First-principles data

ligand-exchange pathway from SiH3OCH3 + BH3 to SiH4 + BH2OCH3 in the gas phase
functional: PBE0-D3(BJ)//ωB97X-D3(BJ)
remark: not checked against measurements
reaction enthalpy at 298 K: -77.5 kJ/mol